First-principles data

| crystal | case | theory | remark | result |
|---|---|---|---|---|
| substitutional palladium on an tantalum site in a-Cu₅₀Ta₅₀ | mean over sites | PBEsol on r2SCAN geometries | the same calculation in r2SCAN missed its lab check; a learned potential made the glass; only 2 sites gave a value; sites were chosen for an easy hop of the host's atom | Q − Q_self for the vacancy hop, with Ta as the self-diffusing atom (barrier difference less binding) 0.41 eV |
| 4H-SiC | nearest-neighbor Sc(Si)–B(C) pair, 4H polytype, charge 0, on the C site with 4 Si at 1.88 to 1.90 Å and the Si site with 4 C at 1.88 to 1.89 Å, atom: Sc with 3 C at 2.12 to 2.17 Å and 1 B at 2.22 Å, part of the defect | PBEsol ΔSCF on r2SCAN geometries | such values missed their lab check, which had only other elements | Sc 2p binding energy minus that of scandium substituting for silicon in charge state -1 1.06 eV |
| H-covered GaN(0001), with one Sc atom in the nearest like top site that isn't bonded to the site | reaction H* + H* → H2(g) (recombinative desorption) at two neighbouring top atoms (Ga-H and Ga-H), H on three top atoms in four, 1.05 nm² cell | HSE06-D3(BJ)//r2SCAN+rVV10 | not checked against measurements; includes a rearrangement after desorption | desorption energy of the gas-phase product -0.67 eV |
| the aqueous cleavage of the Zn-O bond of Zn(OH)(H2O)2-OSn(OH)3 (a cluster model of an oxide of In, Ga, Zn or Sn, such as IGZO or ITO) by H2O2 (keeping its O-O bond) | 3 further explicit waters, etchant at 1 mol/L, a path on which the metal first binds the new group | ωB97M-V/SMD//B3LYP-D4 | this method missed its lab check; includes the metal's uptake of water; the metal may hold too few waters; forms with a further bridge, which can be much lower, were left out | electronic energy of the pre-reaction complex with respect to the separated reactants -174.7 kJ mol⁻¹; TS1 electronic energy relative to the free reactants (Zn-O bond forms) -152.4 kJ mol⁻¹; electronic energy of the first intermediate (bond intact, new non-water ligand on the metal) relative to the separated reactants -161.6 kJ mol⁻¹; electronic energy of the second saddle point (H transfer) relative to the separated-reactant asymptote -154.8 kJ mol⁻¹; electronic energy of the second intermediate (bond intact, new non-water ligand on the metal) relative to separated reactants -161.2 kJ mol⁻¹; E_elec(TS3, Zn–O cleavage) − ΣE_elec(isolated reactants) -136.2 kJ mol⁻¹ |